| formula | case | theory | remark | result |
|---|---|---|---|---|
| Si3N4 film on the Si(111) substrate | N atom (bonded to 1 H at 1.01 Å and 2 Si at 1.67 to 1.72 Å; 5.7 Å from the defect's centre; 1.5 Å into the amorphous Si3N4 from the interface) at an N vacancy (charge 0; spin moment 1 μB; 1.2 Å into the amorphous Si3N4 from the interface) in a stack | r2SCAN ΔSCF on HSE06 geometries | atoms' shifts narrowly missed their lab check; one small model of the interface; the mean of any spin-split line | core-level N 1s binding-energy shift (relative to the same atom without the defect) -0.05 eV |
| polar-oriented GaN with Si3N4 overlayers | N atom (bonded to 4 Si at 1.75 to 1.93 Å; 2.1 Å from the defect's centre; 4.2 Å into the amorphous Si3N4 from the interface at the N face (000-1) of GaN) at an N vacancy (charge +1; 4.0 Å into the amorphous Si3N4 from the interface at the N face (000-1) of GaN) in a stack | r2SCAN ΔSCF on HSE06 geometries | atoms' shifts narrowly missed their lab check; one small model of the interface | core-level N 1s binding-energy shift (relative to the same atom without the defect) 1.88 eV |
| α-cristobalite SiO2(101) with 4.9 single silanols per nm² | N atom (in C5H15N2O3Sn; bonded to 2 C and Sn; accepting an H bond from O; one of 2 alike) of the adsorbed product of the step O-SnMe(NMe2)2* + O3 → O-Sn(NMe2)2(OOOMe)* (earlier: SnMe(NMe2)3 binds at O-H and loses NMe2 as HNMe2), coverage 0.61 per nm² | PBEsol ΔSCF on r2SCAN+rVV10 geometries | not checked against measurements; the product may have lower forms | core-level N 1s binding-energy shift (relative to N bonded to 2 C and Sn in gaseous SnMe(NMe2)3) 1.30 eV |
| pseudomorphic Al0.25Ga0.75N on GaN(0001) | N atom (bonded to 3 Ga at 1.86 to 2.02 Å and 1 Al at 1.91 Å; 3.2 Å from the defect's centre; 1.7 Å into the Al0.25Ga0.75N from the interface at the N face (000-1) of GaN) at an N vacancy (charge +3; 1.6 Å into the Al0.25Ga0.75N from the interface at the N face (000-1) of GaN) in a stack | PBEsol ΔSCF on HSE06 geometries | atoms' shifts narrowly missed their lab check; one small model of the interface; the alloy is an ordered stand-in | core-level N 1s binding-energy shift (relative to the same atom without the defect) 1.16 eV; initial-state part of the N 1s shift (relative to the same atom without the defect) 1.31 eV; final-state (screening) part of the N 1s shift (relative to the same atom without the defect) -0.15 eV |
| bare Cu(111) | N atom (bonded to 3 C and Al) of intact adsorbed AlH3(NEtMe2), coverage 1.14 per nm² | r2SCAN ΔSCF on r2SCAN+rVV10 geometries | not checked against measurements; at best metastable, as a reacted form is lower; the hole is probably overscreened in this small cell | core-level N 1s binding-energy shift (relative to N bonded to 3 C and Al in gaseous AlH3(NEtMe2), after adding the adsorbate-free surface's work function) -0.24 eV; final-state (screening) part of the N 1s shift (relative to N bonded to 3 C and Al in gaseous AlH3(NEtMe2), after adding the adsorbate-free surface's work function) -1.67 eV |
| polar-oriented Al0.25Ga0.75N with Si3N4 overlayers | N atom (bonded to 3 Si at 1.66 to 1.76 Å; 5.3 Å from the defect's centre; 5.4 Å into the amorphous Si3N4 from the interface at the metal face (0001) of Al0.25Ga0.75N) at an N vacancy (charge -1; 3.7 Å into the amorphous Si3N4 from the interface at the N face (000-1) of Al0.25Ga0.75N) in a stack | PBEsol ΔSCF on HSE06 geometries | atoms' shifts narrowly missed their lab check; one small model of the interface; includes this model's interface dipole | core-level N 1s binding-energy shift (relative to the mean line inside the Al0.25Ga0.75N without the defect) 0.30 eV; initial-state part of the N 1s shift (relative to the mean line inside the Al0.25Ga0.75N without the defect) -0.46 eV; final-state (screening) part of the N 1s shift (relative to the mean line inside the Al0.25Ga0.75N without the defect) 0.76 eV |
| OH/H-terminated Ge(100)-(2×1) (one of each per dimer, all OH on the same side of the dimer row) | N atom (in C4H13N2Si; bonded to 2 C and Si; accepting an H bond from O) of the adsorbed product of the step O-H* + SiH(NMe2)3 → O-SiH(NMe2)2* + HNMe2, at a coverage of 0.78/nm² | HSE06 ΔSCF on r2SCAN+rVV10 geometries | not checked against measurements; the product may have lower forms | core-level N 1s binding-energy shift (relative to N bonded to 2 C and Si in gaseous SiH(NMe2)3) -0.28 eV |
| Al2O3(0001) (α phase, hydroxylated, terminal OH: 5.1 nm⁻², bridging OH: 5.1 nm⁻²) | N atom (in C4H13N2Si; bonded to 2 C and Si) of the adsorbed product of the step O-H* + SiH(NMe2)3 → O-SiH(NMe2)2* + HNMe2, at a coverage of 0.73/nm² | r2SCAN ΔSCF on r2SCAN+rVV10 geometries | not checked against measurements; the product may have lower forms | core-level N 1s binding-energy shift (relative to N bonded to 2 C and Si in gaseous SiH(NMe2)3) 0.14 eV; initial-state part of the N 1s shift (relative to N bonded to 2 C and Si in gaseous SiH(NMe2)3) 0.76 eV; final-state (screening) part of the N 1s shift (relative to N bonded to 2 C and Si in gaseous SiH(NMe2)3) -0.62 eV |